Calculated properties

Q: What does HSE06 hybrid DFT give for SbNbO4 (Cmc21, #36)?
A: The energy of formation is -2.17 eV per atom.

Q: What does r2SCAN+rVV10 give for Sn2SeS (Pm, #6) (3:3 superlattice)?
A: The calculated band gap is 0.42 eV.